compound & symmetry & system & functional & remark & result \\
\hline
Mo2SSe3 & P3m1 & -1.5% biaxial strain in the (0001) plane & rev-vdW-DF2 & without LO-TO splitting & top zone-centre optical mode 431 cm-1 \\
MnSnSe₄ & P2/m & 90° spin-spiral state & HISS & - & net magnetization 0.00 μ_B/atom \\
Mn2FePt2CoAl2 & P-4m2 & - & TM & - & density of states within about 0.2 eV of the Fermi energy 0.411 states/eV per atom; electron spin polarization in an energy window around EF 92.54 %; highest spin moment of any atom 3.202 μ_B \\
Hf₂Ti₃CN₄ & I4mm & (110)-plane biaxial strain: -3% & GGA-PBEsol & - & a-axis lattice constant 3.057 Å; unit-cell parameter c 21.18 Å; ρ 9.547 g/cm^3; average distance from each atom to its closest neighbor 2.057 Å; minimum first-shell distance around C 2.032 Å; distance from C to its farthest first-shell neighbor 2.208 Å \\